{"compound": "TaVO5", "space_group": "P21/c", "system": "Ta_i center", "method": "r2SCAN with HSE06 band edges", "remark": "further charges may be stable", "E_ZPL (hole capture, initial charge +4) [eV]": 2.67, "relaxation energy for hole capture in charge state +4 [eV]": 1.17, "mean phonon energy of the q → q + 1 hole-capture transition with q = +4 [meV]": 88, "Huang–Rhys factor (lower bound) for hole capture in the +4 charge state": 13.3, "classical nonradiative hole-trapping barrier (defect charge +4 before capture) [eV]": 0.48, "photoluminescence peak energy for radiative recombination of a valence-band hole with the defect in charge state +4 [eV]": 1.50}
{"compound": "BaAu3Ge(100) slab", "space_group": "P4/nmm", "system": "terminated by half a layer of BaAuGe over 2 Au", "method": "DFT (r2SCAN)", "out-of-plane displacement of outer barium atoms (positive away from the slab centre) [Å]": -0.12, "out-of-plane displacement of outer germanium atoms (positive away from the slab centre) [Å]": -0.01, "out-of-plane displacement of outer gold atoms (positive away from the slab centre) [Å]": -0.33}
{"compound": "AgScCr2O8·2H2O(010) slab", "space_group": "P-1", "system": "terminated by H over half a layer of O2H2 and O", "method": "DFT (r2SCAN)", "half the trace of the surface stress tensor (tensile positive) [N/m]": 1.1}
{"compound": "Cd(H2PO3)2·H2O(010) slab", "space_group": "P-1", "system": "terminated by H over O", "method": "r2SCAN+rVV10", "specific surface energy [J/m²]": 0.3}